First-principles data

MgCdZnTe3 [P63mc], As substituting for Te (next to 1 Cd and 3 Mg), 1 in 18 by GGA-PBEsol → substitution energy 1.64 eV
rock-salt MgS (001) surface [Fm-3m], 10.4 Å thick layer by GGA-PBE → E_vac − E_CBM 2.60 eV
orthorhombic Ga2PAs (100) surface [Pmn21], 3.9 Å thick layer by GGA-PBE → E_vac − E_CBM 3.69 eV
hexagonal HfMoS4 [P-6m2] by GGA-PBE → electronic density of states near the Fermi level (within about 0.4 eV) 0.151 states/eV per atom
ilmenite-type MgSnO3 [R-3], (11-20) surface, 5.2 Å film by MACE-MPA-0+D3(BJ) (machine-learned potential) → surface energy 1.61 J/m2
Hf3Ge2 [P4/mbm] by r2SCAN meta-GGA → electronic density of states near the Fermi level (within about 0.4 eV) 0.573 states/eV per atom
orthorhombic ZrTiSi4 [Amm2], Al atom occupying a Si lattice site (site 4 of 4), site fraction 1/20 by DFT-LDA (remark: doubtful: it includes the strain energy of another functional's geometry) → substitution energy 0.11 eV
orthorhombic Al3PAs2 [C222], neutral missing As atom (site 2 of 3), 24-site supercell by GGA-PBE (remark: doubtful) → net magnetic moment of the simulation cell (spin only) 0.259 μ_B, largest single-site spin moment (m_max) 0.018 μ_B
trigonal Zn6SeS2Te3 [P31m] by vdW-DF-cx (remark: doubtful: the gap is so narrow that the bands may be inverted) → average electron effective mass 0.08 mₑ
In5GaTe2Se4, sheet by HSE06@PBE (remark: doubtful) → E_vac − E_CBM 4.13 eV
monoclinic HfZrSi2 [P21/m] by GGA-PBE → atomic volume 17.5 Å³ per atom
rhombohedral Ga3Al2PAs4 [R3m] by GGA-PBE → computed band-gap energy 0.72 eV
gamma-Si3N4 [Fd-3m], B substituting for Si (4-fold site), 1 in 12 by PBE+D3(BJ) (remark: doubtful: it includes the strain energy of another functional's geometry) → substitution energy 3.52 eV
orthorhombic Au2SiP2 [Cmcm] by DFT-LDA → atomic volume 18.8 Å³ per atom
SnPtSe4 [C2/m], sheet, 1 layer by PBE+D3(BJ) → energy of cleavage 0.43 J/m2
alpha-Bi2O3 [P21/c] by GGA-PBEsol → shortest interatomic distance 2.158 angstrom
Bi2Te3, sheet by HSE06 hybrid DFT → E_vac − E_CBM 4.45 eV
AlB2-type DyGa2 (11-20) surface, 4.3 Å thick layer by GGA-PBE → surface energy 0.95 J/m2
cubic Li2RhGa (110) surface [F-43m], 8.4 Å thick layer by GGA-PBEsol → work function Φ 3.66 eV
K2AgBi [Cmcm] by GGA-PBE → average electron effective mass 0.16 mₑ
B27 TiSi (001) surface, 4.9 Å thick layer by PET-OMat-S (machine-learned potential) → surface energy 2.27 J/m2
orthorhombic Hf3CoNiSi3 [Cmc21] by SevenNet-l3i5 (machine-learned potential) → ΔH_f -0.88 eV/atom
W2Re [Fmmm], (001) surface, 6.6 Å film by revPBE → computed band-gap energy 0.00 eV
wurtzite AlN (11-20) surface [P63mc], 7.8 Å thick layer by HSE06@PBE → VBM depth below vacuum 6.57 eV [measured: AlN (P63mc): ionisation energy 9.5 eV (air-exposed epitaxial film, unchanged after sputter and anneal, synchrotron ARUPS)]